Within r2SCAN meta-GGA, a (100)-oriented Fe2Pt3 surface (Fdd2, No. 43) (t_film = 4.6 Å) is found to have a surface energy of 1.61 J/m².
Within r2SCAN meta-GGA, the (010) surface of Y4CuIn (P21/m) (3.5 Å film) is found to have a surface energy of 1.16 J/m².
a (10-10)-oriented AuPd2InSn2 surface (P-3m1, No. 164) (t_film = 7.9 Å) was studied in r2SCAN+SOC (remark: doubtful: it includes the strain energy of another functional's geometry), where its surface energy equals 0.53 J/m².
The (101) surface of Cu2ZnBr4 (I-42m) (5.0 Å film) was studied in DFT (PBEsol), where its surface energy equals 0.12 J/m².
The (11-20) surface of Ge2Si7C (R3m) (7.5 Å film) was studied in HSE06 hybrid DFT (remark: doubtful: it includes the strain energy of another functional's geometry), where its surface energy equals 1.13 J/m².
Within r2SCAN meta-GGA, the (100) surface of ScBiO3 (Pnma) (11.7 Å film) is found to have a surface energy of 0.96 J/m².
Within WC, a (110)-oriented VW3 surface (Fm-3m, No. 225) (t_film = 8.8 Å) (remark: doubtful: it includes the strain energy of another functional's geometry) is found to have a surface energy of 3.45 J/m².
Within rev-vdW-DF2, a (100)-oriented Rh2InSn surface (I4/mmm, No. 139) (t_film = 4.4 Å) (remark: doubtful: it includes the strain energy of another functional's geometry) is found to have a surface energy of 1.26 J/m².
Within MACE-MPA-0 (machine-learned potential), a (10-11)-oriented Co3Ni2 surface (R-3m, No. 166) (t_film = 8.5 Å) is found to have a surface energy of 2.70 J/m².
Within MACE-MPA-0 (machine-learned potential), the (001) surface of La3Ru2Cu4 (C2/m) (8.0 Å film) is found to have a surface energy of 0.91 J/m².
Within HSE06 hybrid DFT, a (110)-oriented half-Heusler HfPtPb surface (t_film = 6.8 Å) (remark: doubtful: it includes the strain energy of another functional's geometry) is found to have a surface energy of 1.71 J/m².
Within DFT-LDA, a (001)-oriented Zr3Zn4In2 surface (C2/m, No. 12) (t_film = 14.7 Å) (remark: doubtful: it includes the strain energy of another functional's geometry) is found to have a surface energy of 1.48 J/m².
The (110) surface of CaScHf2N4 (Imma) (11.4 Å film) was studied in HSE06 hybrid DFT (remark: doubtful: it includes the strain energy of another functional's geometry), where its surface energy equals 1.21 J/m².
Within HSE03, a (001)-oriented W4AlSe8 surface (F-43m, No. 216) (t_film = 15.2 Å) (remark: doubtful: it includes the strain energy of another functional's geometry) is found to have a surface energy of 0.28 J/m².
Within HSE06 hybrid DFT, a (10-10)-oriented TiNb2Mo4Al surface (R-3m, No. 166) (t_film = 3.9 Å) (remark: doubtful: it includes the strain energy of another functional's geometry) is found to have a surface energy of 2.52 J/m².
Within r2SCAN meta-GGA, a (110)-oriented Cs3BAs2 surface (C2/c, No. 15) (t_film = 13.5 Å) is found to have a surface energy of 0.19 J/m².
Within r2SCAN+SOC, a (10-10)-oriented MgPd3Cu2 surface (P-3m1, No. 164) (t_film = 14.7 Å) (remark: doubtful: it includes the strain energy of another functional's geometry) is found to have a surface energy of 1.74 J/m².
Within r2SCAN meta-GGA, a (0001)-oriented iron sesquioxide surface (R-3c, No. 167) (t_film = 6.6 Å) (remark: doubtful: it includes the strain energy of another functional's geometry) is found to have a surface energy of 0.72 J/m². In experiments on Fe2O3 (haematite, R-3c), the mean surface energy is 1.357 J/m² (surface free energy in vacuo).
a (10-10)-oriented Sc6RhAs2 surface (P-62m, No. 189) (t_film = 19.0 Å) was studied in SevenNet-0 (machine-learned potential), where its surface energy equals 0.76 J/m².
Within WC, a (001)-oriented SrPd4In6 surface (I-42m, No. 121) (t_film = 10.0 Å) (remark: doubtful: it includes the strain energy of another functional's geometry) is found to have a surface energy of 1.15 J/m².
Within HSE06 hybrid DFT, the (10-10) surface of TaCrN (P31m) (13.1 Å film) (remark: doubtful: it includes the strain energy of another functional's geometry) is found to have a surface energy of 0.38 J/m².
a (010)-oriented KBa2BiO5 surface (Immm, No. 71) (t_film = 12.9 Å) was studied in HISS+SOC (remark: doubtful: it includes the strain energy of another functional's geometry), where its surface energy equals 0.70 J/m².
Within r2SCAN meta-GGA, the (100) surface of Ta2NbMo5 (I4/mmm) (6.7 Å film) is found to have a surface energy of 3.06 J/m².
Within HSE06 hybrid DFT, a (010)-oriented TaRh6Pt5 surface (Cmmm, No. 65) (t_film = 17.4 Å) (remark: doubtful: it includes the strain energy of another functional's geometry) is found to have a surface energy of 2.17 J/m².